Relaxed structures from a DFT study of the reaction WCl4* → WCl3* + Cl* (further dissociation; following WCl5 → WCl4* + Cl*; the grafted W is bonded to three Pt of the surface) on bare Pt(111)

They can include metastable forms and reference structures, such as a clean host or a free molecule. Learned potentials proposed many of the starting structures, and made any amorphous part.

A slab (Cl5Pt64W), relaxed in r2SCAN+rVV10 with the first 32 atoms held:
70
Lattice="11.1024 0 0 -5.5512 9.615 0 0 0 22.5" pbc="T T F"
Pt 0 1.603 6
Pt 2.776 1.603 6
Pt 5.551 1.603 6
Pt 8.327 1.603 6
Pt -1.388 4.006 6
Pt 1.388 4.006 6
Pt 4.163 4.006 6
Pt 6.939 4.006 6
Pt -2.776 6.41 6
Pt 0 6.41 6
Pt 2.776 6.41 6
Pt 5.551 6.41 6
Pt -4.163 8.814 6
Pt -1.388 8.814 6
Pt 1.388 8.814 6
Pt 4.163 8.814 6
Pt 1.388 0.801 8.266
Pt 4.163 0.801 8.266
Pt 6.939 0.801 8.266
Pt 9.715 0.801 8.266
Pt 0 3.205 8.266
Pt 2.776 3.205 8.266
Pt 5.551 3.205 8.266
Pt 8.327 3.205 8.266
Pt -1.388 5.609 8.266
Pt 1.388 5.609 8.266
Pt 4.163 5.609 8.266
Pt 6.939 5.609 8.266
Pt -2.776 8.012 8.266
Pt 0 8.012 8.266
Pt 2.776 8.012 8.266
Pt 5.551 8.012 8.266
Pt 8.331 0.02 10.528
Pt 1.382 2.404 10.495
Pt 4.174 2.406 10.527
Pt 6.948 2.399 10.517
Pt 9.699 2.39 10.529
Pt 0.011 4.795 10.487
Pt 2.814 4.785 10.54
Pt 5.554 4.797 10.527
Pt -4.157 7.21 10.51
Pt -1.379 7.205 10.506
Pt 1.404 7.208 10.487
Pt 4.161 7.216 10.495
Pt -5.526 9.601 10.549
Pt -2.772 9.611 10.509
Pt 5.532 0.006 10.556
Pt 8.311 4.821 10.556
Pt 0.009 1.644 12.803
Pt 2.761 1.617 12.766
Pt -1.331 3.989 12.788
Pt 1.417 4.005 12.803
Pt -2.764 6.29 12.785
Pt 0.052 6.38 12.76
Pt 2.791 6.385 12.803
Pt 5.532 6.416 12.765
Pt 1.431 8.773 12.787
Pt 4.133 8.785 12.802
Pt -4.258 8.869 12.795
Pt -1.279 8.864 12.784
Pt 5.574 1.617 12.869
Pt 8.355 1.587 12.879
Pt 4.177 3.999 12.936
Pt 6.938 3.98 12.87
Cl -2.77 8.008 14.562
W 5.571 3.195 14.961
Cl 7.858 1.87 15.167
Cl 3.746 4.254 15.882
Cl 4.902 1.311 16.05
Cl 6.87 4.712 16.053

A slab (Cl5Pt64W), relaxed in r2SCAN+rVV10 with the first 32 atoms held:
70
Lattice="11.1024 0 0 -5.5512 9.615 0 0 0 22.5" pbc="T T F"
Pt 0 1.603 6
Pt 2.776 1.603 6
Pt 5.551 1.603 6
Pt 8.327 1.603 6
Pt -1.388 4.006 6
Pt 1.388 4.006 6
Pt 4.163 4.006 6
Pt 6.939 4.006 6
Pt -2.776 6.41 6
Pt 0 6.41 6
Pt 2.776 6.41 6
Pt 5.551 6.41 6
Pt -4.163 8.814 6
Pt -1.388 8.814 6
Pt 1.388 8.814 6
Pt 4.163 8.814 6
Pt 1.388 0.801 8.266
Pt 4.163 0.801 8.266
Pt 6.939 0.801 8.266
Pt 9.715 0.801 8.266
Pt 0 3.205 8.266
Pt 2.776 3.205 8.266
Pt 5.551 3.205 8.266
Pt 8.327 3.205 8.266
Pt -1.388 5.609 8.266
Pt 1.388 5.609 8.266
Pt 4.163 5.609 8.266
Pt 6.939 5.609 8.266
Pt -2.776 8.012 8.266
Pt 0 8.012 8.266
Pt 2.776 8.012 8.266
Pt 5.551 8.012 8.266
Pt 0.02 0.002 10.52
Pt -1.381 2.411 10.498
Pt 1.386 2.413 10.495
Pt 4.174 2.412 10.505
Pt 6.944 2.411 10.495
Pt 0.003 4.818 10.495
Pt 2.802 4.799 10.543
Pt 5.559 4.832 10.543
Pt -4.152 7.214 10.526
Pt -1.383 7.212 10.527
Pt 1.393 7.212 10.497
Pt 4.184 7.206 10.534
Pt -2.769 9.602 10.522
Pt 2.78 9.608 10.488
Pt 5.534 0.012 10.581
Pt 8.318 4.814 10.556
Pt 2.746 1.611 12.743
Pt 5.583 1.506 12.778
Pt 0.009 1.611 12.806
Pt 8.381 1.596 12.766
Pt -1.328 4.013 12.806
Pt 1.36 4.017 12.802
Pt 7.056 4.035 12.781
Pt 4.076 4.075 12.789
Pt 0.029 6.394 12.798
Pt 2.778 6.45 12.803
Pt 1.45 8.777 12.806
Pt 4.16 8.848 12.796
Pt -2.751 6.433 12.886
Pt 5.598 6.468 12.902
Pt -1.358 8.788 12.876
Pt -4.169 8.851 12.861
Cl 5.535 3.147 14.568
W -4.153 7.362 14.953
Cl -1.842 8.562 15.173
Cl 5.041 6.412 15.825
Cl -2.958 5.752 16.035
Cl -4.747 9.25 16.087

A slab (Cl5Pt64W), relaxed in r2SCAN+rVV10 with the first 32 atoms held:
70
Lattice="11.1024 0 0 -5.5512 9.615 0 0 0 22.5" pbc="T T F"
Pt 0 1.602 6
Pt 2.776 1.602 6
Pt 5.551 1.602 6
Pt 8.327 1.602 6
Pt -1.388 4.006 6
Pt 1.388 4.006 6
Pt 4.163 4.006 6
Pt 6.939 4.006 6
Pt -2.776 6.41 6
Pt 0 6.41 6
Pt 2.776 6.41 6
Pt 5.551 6.41 6
Pt -4.163 8.814 6
Pt -1.388 8.814 6
Pt 1.388 8.814 6
Pt 4.163 8.814 6
Pt 1.388 0.801 8.266
Pt 4.163 0.801 8.266
Pt 6.939 0.801 8.266
Pt 9.715 0.801 8.266
Pt 0 3.205 8.266
Pt 2.776 3.205 8.266
Pt 5.551 3.205 8.266
Pt 8.327 3.205 8.266
Pt -1.388 5.609 8.266
Pt 1.388 5.609 8.266
Pt 4.163 5.609 8.266
Pt 6.939 5.609 8.266
Pt -2.776 8.012 8.266
Pt 0 8.012 8.266
Pt 2.776 8.012 8.266
Pt 5.551 8.012 8.266
Pt 2.772 0.014 10.539
Pt 8.322 0.012 10.497
Pt 1.394 2.397 10.532
Pt 4.166 2.406 10.519
Pt 6.939 2.41 10.529
Pt 9.707 2.405 10.494
Pt -0.012 4.799 10.487
Pt 2.794 4.802 10.523
Pt 5.555 4.802 10.527
Pt -4.163 7.218 10.509
Pt -1.398 7.209 10.5
Pt 1.386 7.217 10.493
Pt 4.156 7.22 10.498
Pt -5.536 9.603 10.549
Pt 5.53 0.011 10.552
Pt 8.29 4.816 10.573
Pt -0.05 1.645 12.802
Pt 8.343 1.588 12.812
Pt 2.745 1.654 12.834
Pt -1.382 3.972 12.802
Pt 1.368 4.049 12.784
Pt -2.793 6.288 12.788
Pt 0.022 6.397 12.757
Pt 2.764 6.412 12.799
Pt 5.505 6.431 12.765
Pt 1.426 8.817 12.8
Pt 4.105 8.816 12.808
Pt -4.286 8.871 12.798
Pt -1.279 8.853 12.773
Pt 5.572 1.619 12.875
Pt 4.152 4.033 12.86
Pt 6.908 3.97 12.951
Cl -2.792 7.991 14.549
W 5.511 3.207 14.967
Cl 3.218 1.927 15.14
Cl 7.333 4.231 15.927
Cl 6.148 1.306 16.048
Cl 4.219 4.766 16.014

A slab (Cl5Pt64W), relaxed in r2SCAN+rVV10 with the first 32 atoms held:
70
Lattice="11.1024 0 0 -5.5512 9.615 0 0 0 22.5" pbc="T T F"
Pt 0 1.603 6
Pt 2.776 1.603 6
Pt 5.551 1.603 6
Pt 8.327 1.603 6
Pt -1.388 4.006 6
Pt 1.388 4.006 6
Pt 4.163 4.006 6
Pt 6.939 4.006 6
Pt -2.776 6.41 6
Pt 0 6.41 6
Pt 2.776 6.41 6
Pt 5.551 6.41 6
Pt -4.163 8.814 6
Pt -1.388 8.814 6
Pt 1.388 8.814 6
Pt 4.163 8.814 6
Pt 1.388 0.801 8.266
Pt 4.163 0.801 8.266
Pt 6.939 0.801 8.266
Pt 9.715 0.801 8.266
Pt 0 3.205 8.266
Pt 2.776 3.205 8.266
Pt 5.551 3.205 8.266
Pt 8.327 3.205 8.266
Pt -1.388 5.609 8.266
Pt 1.388 5.609 8.266
Pt 4.163 5.609 8.266
Pt 6.939 5.609 8.266
Pt -2.776 8.012 8.266
Pt 0 8.012 8.266
Pt 2.776 8.012 8.266
Pt 5.551 8.012 8.266
Pt -1.388 2.411 10.508
Pt 1.396 2.412 10.498
Pt 4.165 2.409 10.494
Pt 6.949 2.402 10.5
Pt -2.772 4.822 10.54
Pt -0.016 4.796 10.548
Pt 2.781 4.82 10.497
Pt -4.166 7.214 10.52
Pt -1.394 7.206 10.532
Pt 1.395 7.212 10.494
Pt 4.163 7.216 10.53
Pt -2.795 9.609 10.523
Pt 0.012 9.607 10.487
Pt 5.548 9.609 10.528
Pt 8.363 0.008 10.573
Pt 5.572 4.819 10.553
Pt 8.343 1.481 12.785
Pt 0.046 1.624 12.766
Pt 2.786 1.604 12.799
Pt 5.528 1.589 12.758
Pt 1.446 4.009 12.808
Pt 4.124 4.01 12.8
Pt 6.83 4.046 12.774
Pt -1.265 4.064 12.797
Pt 2.759 6.396 12.813
Pt -2.746 6.46 12.834
Pt 0.05 6.453 12.802
Pt 1.38 8.779 12.801
Pt -1.37 8.856 12.786
Pt 5.531 6.427 12.878
Pt -4.152 8.841 12.863
Pt 4.193 8.778 12.949
Cl 8.343 3.183 14.548
W 5.593 8.022 14.968
Cl -3.217 6.732 15.14
Cl 3.771 9.055 15.918
Cl -4.215 9.571 16.024
Cl 4.954 6.126 16.054

A slab (Cl5Pt64W), relaxed in r2SCAN+rVV10 with the first 32 atoms held:
70
Lattice="11.1024 0 0 -5.5512 9.615 0 0 0 22.5" pbc="T T F"
Pt 0 1.603 6
Pt 2.776 1.603 6
Pt 5.551 1.603 6
Pt 8.327 1.603 6
Pt -1.388 4.006 6
Pt 1.388 4.006 6
Pt 4.163 4.006 6
Pt 6.939 4.006 6
Pt -2.776 6.41 6
Pt 0 6.41 6
Pt 2.776 6.41 6
Pt 5.551 6.41 6
Pt -4.163 8.814 6
Pt -1.388 8.814 6
Pt 1.388 8.814 6
Pt 4.163 8.814 6
Pt 1.388 0.801 8.266
Pt 4.163 0.801 8.266
Pt 6.939 0.801 8.266
Pt 9.715 0.801 8.266
Pt 0 3.205 8.266
Pt 2.776 3.205 8.266
Pt 5.551 3.205 8.266
Pt 8.327 3.205 8.266
Pt -1.388 5.609 8.266
Pt 1.388 5.609 8.266
Pt 4.163 5.609 8.266
Pt 6.939 5.609 8.266
Pt -2.776 8.012 8.266
Pt 0 8.012 8.266
Pt 2.776 8.012 8.266
Pt 5.551 8.012 8.266
Pt -1.38 2.399 10.498
Pt 1.387 2.404 10.497
Pt 4.152 2.41 10.487
Pt 6.945 2.407 10.498
Pt 2.775 4.808 10.497
Pt 8.328 4.801 10.506
Pt -1.383 7.214 10.505
Pt 1.396 7.206 10.499
Pt 4.166 7.214 10.53
Pt 6.923 7.221 10.526
Pt 0.001 9.608 10.498
Pt 5.548 9.612 10.53
Pt -0.017 4.817 10.587
Pt 5.569 4.827 10.56
Pt -2.784 9.591 10.558
Pt 2.783 9.609 10.596
Pt 5.515 1.624 12.731
Pt -2.795 6.421 12.74
Pt 8.354 1.534 12.788
Pt 0.039 1.609 12.791
Pt 2.76 1.638 12.816
Pt -1.313 4.018 12.799
Pt 1.445 3.974 12.826
Pt 4.125 4.002 12.816
Pt 6.832 4.063 12.786
Pt 0.027 6.339 12.798
Pt 2.789 6.374 12.789
Pt 1.461 8.825 12.79
Pt -1.49 8.878 12.784
Pt 5.526 6.411 12.923
Pt -4.178 8.836 12.923
Pt 4.194 8.796 12.936
Cl 8.324 3.215 14.612
Cl -0.005 8.005 14.611
W 5.591 7.985 14.918
Cl 5.595 6.036 16.082
Cl -3.797 8.914 16.08
Cl 3.924 8.974 16.092

A slab (Cl5Pt64W), relaxed in r2SCAN+rVV10 with the first 32 atoms held:
70
Lattice="11.1024 0 0 -5.5512 9.615 0 0 0 22.5" pbc="T T F"
Pt 0 1.603 6
Pt 2.776 1.603 6
Pt 5.551 1.603 6
Pt 8.327 1.603 6
Pt -1.388 4.006 6
Pt 1.388 4.006 6
Pt 4.163 4.006 6
Pt 6.939 4.006 6
Pt -2.776 6.41 6
Pt 0 6.41 6
Pt 2.776 6.41 6
Pt 5.551 6.41 6
Pt -4.163 8.814 6
Pt -1.388 8.814 6
Pt 1.388 8.814 6
Pt 4.163 8.814 6
Pt 1.388 0.801 8.266
Pt 4.163 0.801 8.266
Pt 6.939 0.801 8.266
Pt 9.715 0.801 8.266
Pt 0 3.205 8.266
Pt 2.776 3.205 8.266
Pt 5.551 3.205 8.266
Pt 8.327 3.205 8.266
Pt -1.388 5.609 8.266
Pt 1.388 5.609 8.266
Pt 4.163 5.609 8.266
Pt 6.939 5.609 8.266
Pt -2.776 8.012 8.266
Pt 0 8.012 8.266
Pt 2.776 8.012 8.266
Pt 5.551 8.012 8.266
Pt 1.387 2.412 10.5
Pt 4.154 2.416 10.487
Pt 6.941 2.407 10.502
Pt 9.711 2.4 10.506
Pt -2.776 4.808 10.509
Pt -0.02 4.797 10.535
Pt 2.773 4.824 10.497
Pt -1.385 7.216 10.498
Pt 1.399 7.226 10.524
Pt 4.161 7.216 10.541
Pt 6.925 7.218 10.527
Pt -2.806 9.609 10.521
Pt 0.005 9.611 10.499
Pt 5.536 9.61 10.53
Pt 5.569 4.828 10.561
Pt 2.781 9.61 10.607
Pt 5.499 1.62 12.734
Pt 8.344 1.504 12.778
Pt 0.034 1.62 12.773
Pt 2.769 1.618 12.804
Pt 1.426 4.01 12.808
Pt 4.114 4.015 12.805
Pt -1.291 4.071 12.789
Pt 6.834 4.072 12.783
Pt -2.766 6.438 12.767
Pt 0.015 6.433 12.782
Pt 2.763 6.386 12.817
Pt -1.426 8.84 12.771
Pt 5.523 6.423 12.921
Pt -4.137 8.841 12.889
Pt 1.374 8.79 12.883
Pt 4.2 8.79 12.945
Cl 8.315 3.199 14.567
W 5.693 8.008 14.913
Cl 0.814 8.854 15.109
Cl -3.586 8.787 16.015
Cl 5.589 6.068 16.076
Cl 4.171 9.161 16.095

A slab (Cl5Pt64W), relaxed in r2SCAN+rVV10 with the first 32 atoms held:
70
Lattice="11.1024 0 0 -5.5512 9.615 0 0 0 22.5" pbc="T T F"
Pt 0 1.603 6
Pt 2.776 1.603 6
Pt 5.551 1.603 6
Pt 8.327 1.603 6
Pt -1.388 4.006 6
Pt 1.388 4.006 6
Pt 4.163 4.006 6
Pt 6.939 4.006 6
Pt -2.776 6.41 6
Pt 0 6.41 6
Pt 2.776 6.41 6
Pt 5.551 6.41 6
Pt -4.163 8.814 6
Pt -1.388 8.814 6
Pt 1.388 8.814 6
Pt 4.163 8.814 6
Pt 1.388 0.801 8.266
Pt 4.163 0.801 8.266
Pt 6.939 0.801 8.266
Pt 9.715 0.801 8.266
Pt 0 3.205 8.266
Pt 2.776 3.205 8.266
Pt 5.551 3.205 8.266
Pt 8.327 3.205 8.266
Pt -1.388 5.609 8.266
Pt 1.388 5.609 8.266
Pt 4.163 5.609 8.266
Pt 6.939 5.609 8.266
Pt -2.776 8.012 8.266
Pt 0 8.012 8.266
Pt 2.776 8.012 8.266
Pt 5.551 8.012 8.266
Pt 1.389 2.412 10.495
Pt 4.178 2.384 10.545
Pt 6.926 2.395 10.516
Pt 9.71 2.401 10.491
Pt -0.026 4.795 10.54
Pt 2.761 4.813 10.497
Pt 8.312 4.797 10.507
Pt -1.396 7.198 10.492
Pt 4.149 7.196 10.537
Pt 6.911 7.204 10.527
Pt -2.825 9.6 10.518
Pt -0.006 9.604 10.5
Pt 5.534 9.6 10.528
Pt 5.554 4.815 10.565
Pt 1.387 7.243 10.552
Pt 2.795 9.609 10.551
Pt 8.358 1.498 12.723
Pt -1.483 8.778 12.746
Pt 0.003 1.597 12.772
Pt 2.692 1.59 12.812
Pt 5.402 1.595 12.809
Pt 1.388 3.993 12.819
Pt 4.065 4.01 12.816
Pt -1.318 4.051 12.782
Pt 6.8 4.055 12.787
Pt -2.809 6.41 12.77
Pt -0.031 6.405 12.811
Pt 2.723 6.358 12.834
Pt 1.335 8.72 12.848
Pt 5.486 6.401 12.929
Pt -4.191 8.809 12.897
Pt 4.143 8.764 12.919
Cl 8.307 3.239 14.56
Cl 6.17 0.382 14.779
W 5.578 8.002 14.907
Cl -3.784 8.921 16.039
Cl 5.563 6.072 16.091
Cl 3.952 9.049 16.075

A slab (Cl5Pt64W), relaxed in r2SCAN+rVV10 with the first 32 atoms held:
70
Lattice="11.1024 0 0 -5.5512 9.615 0 0 0 22.5" pbc="T T F"
Pt 0 1.602 6
Pt 2.776 1.602 6
Pt 5.551 1.602 6
Pt 8.327 1.602 6
Pt -1.388 4.006 6
Pt 1.388 4.006 6
Pt 4.163 4.006 6
Pt 6.939 4.006 6
Pt -2.776 6.41 6
Pt 0 6.41 6
Pt 2.776 6.41 6
Pt 5.551 6.41 6
Pt -4.163 8.814 6
Pt -1.388 8.814 6
Pt 1.388 8.814 6
Pt 4.163 8.814 6
Pt 1.388 0.801 8.266
Pt 4.163 0.801 8.266
Pt 6.939 0.801 8.266
Pt 9.715 0.801 8.266
Pt 0 3.205 8.266
Pt 2.776 3.205 8.266
Pt 5.551 3.205 8.266
Pt 8.327 3.205 8.266
Pt -1.388 5.609 8.266
Pt 1.388 5.609 8.266
Pt 4.163 5.609 8.266
Pt 6.939 5.609 8.266
Pt -2.776 8.012 8.266
Pt 0 8.012 8.266
Pt 2.776 8.012 8.266
Pt 5.551 8.012 8.266
Pt -1.389 2.406 10.503
Pt 1.392 2.413 10.491
Pt 4.167 2.421 10.487
Pt 6.947 2.405 10.498
Pt -2.772 4.83 10.544
Pt -0.019 4.789 10.539
Pt 2.776 4.831 10.524
Pt -1.382 7.213 10.5
Pt 1.412 7.211 10.515
Pt 4.156 7.214 10.52
Pt 6.916 7.202 10.531
Pt -2.783 9.611 10.499
Pt -0.011 9.594 10.529
Pt 8.346 0.029 10.555
Pt 5.574 4.805 10.559
Pt 5.559 9.593 10.562
Pt 8.338 1.507 12.791
Pt 0.022 1.64 12.775
Pt 2.781 1.631 12.769
Pt 5.548 1.631 12.763
Pt -1.264 4.042 12.809
Pt 1.436 4.005 12.821
Pt 4.116 3.984 12.822
Pt 6.824 4.044 12.804
Pt -2.771 6.341 12.756
Pt 0.058 6.43 12.776
Pt 1.403 8.792 12.825
Pt -4.224 8.884 12.795
Pt -1.291 8.875 12.783
Pt 2.752 6.383 12.91
Pt 5.491 6.421 12.888
Pt 4.15 8.799 12.92
Cl 8.328 3.202 14.598
Cl -2.711 8.022 14.6
W 4.071 7.205 14.899
Cl 5.695 6.118 16.045
Cl 2.343 6.346 16.096
Cl 4.179 9.137 16.086
